* tungsten in place of an tantalum atom in amorphous Cu50Ta50, mean value over the sites sampled: RPBE on r²SCAN geometries (remark: not checked against measurements; a learned potential made the glass; only 2 sites gave a value) substitutional energy with respect to bulk tungsten and bulk tantalum 0.31 eV
* clean Si-Co-Si trilayer-terminated CoSi2(111), surface Si atom (bonded to 3 Co and 2 Si, and to C of the adsorbate; level with the adsorbate-free surface's top heavy atom; one of 2 alike) beside reacted hexafluorobutadiene (split into C4F5 (on Co and Si) and F (on Si)), at a coverage of 0.91/nm²: r²SCAN+rVV10 (remark: other products may be lower) minimum bond distance r_min(Si–Co) 2.24 Å, Si-Co bond length (max) 2.33 Å, d_min(Si–Si) 2.52 Å, longest Si-Si bond distance 2.56 Å, Si(surface)-C(adsorbate) bond distance 1.95 Å
* HZO in Pc, Sr atom occupying a Hf lattice site, polar orthorhombic phase, Hf and Zr in alternate (001) planes, charge -2, atom: Zr with 7 O at 1.99 to 2.36 Å, 3.7 Å from the defect: HSE06 ΔSCF on r²SCAN geometries (remark: such values missed their lab check, which had only other elements) Zr 3d core-level shift (CLS) referenced to the ideal bulk crystal -0.51 eV
* amorphous In-Ga-Zn oxide (In:Ga:Zn = 2:1:1), O atom (bonded to 1 In, 1 Ga and 1 Zn; 2.66 Å from the defect) at interstitial H (charge -1; as H on metal; nearest metals In at 1.8 Å, Ga at 2.6 Å, Zn at 2.7 Å, Zn at 2.7 Å and In at 2.7 Å): r²SCAN (remark: such values missed their lab check; a learned potential made the glass; usually not the lowest form at this charge; includes a lasting rearrangement of the glass) C_Q(¹⁷O) 5.69 MHz, asymmetry parameter of the nuclear quadrupole interaction 0.51